First-principles data

r2SCAN gives orthorhombic Ca₆Cu₂PdAu₃ (#65) a bulk modulus B0 of 51 GPa.
MACE-MPA-0 (machine-learned potential) gives Mg3PtPd2 (P4/mmm) (remark: doubtful: it relaxed to a cell whose proportions differ from the given one's by over 8%) a bulk modulus B0 of 96 GPa.
PBEsol gives cubic neptunium dihydride (#225) (remark: not the ground state) a bulk modulus B0 of 79 GPa.
rVV10 gives ThSe2Cl2 (C2/m) a bulk modulus B0 of 23 GPa.
Stillinger-Weber (force field) predicts that tetragonal Zn₄CdS₄Se (#82) has a bulk modulus B0 of 76 GPa.
PBEsol gives trigonal TaNbW₄ (#164) a bulk modulus B0 of 279 GPa.
SevenNet-0 (machine-learned potential) gives orthorhombic YSc₂PtGa₃Ge₂ (#38) a bulk modulus B0 of 83 GPa.
EAM (force field) predicts that tetragonal Ta₇W (#115) has a bulk modulus B0 of 183 GPa.
PBEsol gives orthorhombic MgPdAu₆ (#69) a bulk modulus B0 of 158 GPa.
MACE-MPA-0 (machine-learned potential) predicts that tetragonal MnCoAl (#129) has a bulk modulus B0 of 166 GPa.
PBEsol gives cubic Co₂AlSi (#225) a bulk modulus B0 of 221 GPa.
PET-OMAD-S (machine-learned potential) predicts that orthorhombic SrScAgTe₃ (#63) has a bulk modulus B0 of 41 GPa.
r2SCAN predicts that HfSi (Fm-3m) has a bulk modulus B0 of 124 GPa.
PET-OMAD-S (machine-learned potential) predicts that monoclinic La₄PdPSeS (#10) has a bulk modulus B0 of 75 GPa.
r2SCAN gives monoclinic WMo₃P₆SbAs (#8) a bulk modulus B0 of 169 GPa.
PET-OMat-S (machine-learned potential) predicts that rhombohedral Ru₃RhCo₃ (#160) has a bulk modulus B0 of 225 GPa.
PET-OMat-S (machine-learned potential) gives K3RbLi4Te4 (I4mm) a bulk modulus B0 of 19 GPa.
PBEsol predicts that orthorhombic BaZnInGa₂ (#44) has a bulk modulus B0 of 51 GPa.
PET-OMat-S (machine-learned potential) gives hexagonal TiCoGe (#186) a bulk modulus B0 of 142 GPa.
HSE06 predicts that Rb5CuBi2 (R-3m) has a bulk modulus B0 of 14 GPa.
PET-OMat-S (machine-learned potential) predicts that hexagonal Ta₄AuC₂As (#187) has a bulk modulus B0 of 206 GPa.
PBEsol predicts that cubic Co₄InO₈ (#216) has a bulk modulus B0 of 162 GPa.
HSE06 gives cubic BaInBi₄ (#216) a bulk modulus B0 of 40 GPa.
r2SCAN gives trigonal AgZnGa (#156) a bulk modulus B0 of 86 GPa.
MACE-MPA-0 (machine-learned potential) predicts that rhombohedral In₂Al₅P₃Sb₄ (#160) has a bulk modulus B0 of 61 GPa.
PBEsol gives La3BiO3 (C2/m) a bulk modulus B0 of 84 GPa.
MACE-MPA-0 (machine-learned potential) predicts that tetragonal MnCoCdSi (#99) has a bulk modulus B0 of 111 GPa.
PBEsol gives hexagonal Mn₂Fe₅Co (#187) a bulk modulus B0 of 300 GPa.
SevenNet-0+D3(BJ) (machine-learned potential) predicts that BaSr3Zn3F14 (P31m) has a bulk modulus B0 of 68 GPa.
PET-OMat-S (machine-learned potential) predicts that monoclinic Cu₂Cd₃HgGa₂Se₈ (#5) has a bulk modulus B0 of 50 GPa.
PBEsol predicts that rhombohedral AlMgZnSbO₆ (#146) has a bulk modulus B0 of 194 GPa.
EAM (force field) gives tetragonal CoPtCu (#107) a bulk modulus B0 of 173 GPa.